DFT results

Crystal, Theory, Ta-Si bond distance to the departing ligand in the reactant complex [angstrom], Total WMBO to the leaving ligand, Compliance-based force constant of the bond that breaks [N/m], sum of Bader atomic charges over the leaving ligand in the reactant [e], Unrelaxed electronic dissociation energy [kJ mol⁻¹]
gas-phase reaction Ta(SiCl3)Cl4 → TaCl4 + SiCl3, PBE0-D3(BJ), 2.644, 0.74, 125, -0.23, 233